Crystal & Symmetry & Case & Theory & Density of states within about 0.4 eV of the Fermi level [states/eV per atom] \\
\hline
SnSi$_{2}$Ge$_{3}$ & P3m1 & bismuth substituting for germanium (next to 4 Si), 1 out of 12 & r²SCAN+rVV10 & 0.138 \\